- AgSnSe (P21/c): r2SCAN+rVV10 imaginary part of the interband dielectric function at 0.5 eV 9.4, imaginary part of the interband dielectric function at 0.75 eV 6.8, imaginary part of the interband dielectric function at 1 eV 6.0, imaginary part of the interband dielectric function at 1.25 eV 6.9, imaginary part of the interband dielectric function at 1.5 eV 11, imaginary part of the interband dielectric function at 2 eV 13
- tetragonal Mg₅PdIn₄ (P4/mmm, #123): r²SCAN imaginary part of the interband dielectric function at 0.5 eV 89, imaginary part of the interband dielectric function at 0.75 eV 42, imaginary part of the interband dielectric function at 1 eV 48, imaginary part of the interband dielectric function at 1.25 eV 55, imaginary part of the interband dielectric function at 1.5 eV 25, imaginary part of the interband dielectric function at 2 eV 16
- Sr2PdIn6 (P-3m1): r²SCAN imaginary part of the interband dielectric function at 0.5 eV 82, imaginary part of the interband dielectric function at 0.75 eV 70, imaginary part of the interband dielectric function at 1 eV 55, imaginary part of the interband dielectric function at 1.25 eV 34, imaginary part of the interband dielectric function at 1.5 eV 23, imaginary part of the interband dielectric function at 2 eV 12
- orthorhombic Hf₂ZrSn (Cmcm, #63): r²SCAN imaginary part of the interband dielectric function at 0.5 eV 55, imaginary part of the interband dielectric function at 0.75 eV 45, imaginary part of the interband dielectric function at 1 eV 33, imaginary part of the interband dielectric function at 1.25 eV 26, imaginary part of the interband dielectric function at 1.5 eV 24, imaginary part of the interband dielectric function at 2 eV 20
- monoclinic PdAuZn₄ (C2/m, #12): r²SCAN imaginary part of the interband dielectric function at 3 eV 7.9, imaginary part of the interband dielectric function at 5 eV 4.3
- LaRh2GaSi (I4mm): r²SCAN imaginary part of the interband dielectric function at 3 eV 9.9, imaginary part of the interband dielectric function at 5 eV 8.4
- orthorhombic SrLaCu₄ (Pmmm, #47): r²SCAN imaginary part of the interband dielectric function at 0.5 eV 59, imaginary part of the interband dielectric function at 0.75 eV 34, imaginary part of the interband dielectric function at 1 eV 35, imaginary part of the interband dielectric function at 1.25 eV 29, imaginary part of the interband dielectric function at 1.5 eV 18, imaginary part of the interband dielectric function at 2 eV 8.6
- cubic HfCo₄Ru (F4̄3m, #216): r²SCAN imaginary part of the interband dielectric function at 0.5 eV 96, imaginary part of the interband dielectric function at 0.75 eV 92, imaginary part of the interband dielectric function at 1 eV 55, imaginary part of the interband dielectric function at 1.25 eV 38, imaginary part of the interband dielectric function at 1.5 eV 37, imaginary part of the interband dielectric function at 2 eV 23